First-principles data

crystal & space group & case & method & remark & result \\
\hline
V$_{7}$Ru & #229 & - & GAM & - & density of states within about 0.4 eV of the Fermi energy 1.363 states/eV per atom \\
(100) MgZnS$_{2}$ surface & #62 & 9.4 Å thick film & mBEEF & doubtful: it includes the strain energy of another functional's geometry & surface energy γ 0.4 J m⁻² \\
Ag$_{5}$Al$_{7}$ & #6 & gold dopant on a silver site (site 4 of 5), 1-in-10 replacement & r2SCAN meta-GGA & - & energy of substitution -0.7 eV \\
NiNb2S4Se2 & C2/m & - & r2SCAN+D3(BJ) & - & density of states within about 0.4 eV of the Fermi energy 0.162 states/eV per atom \\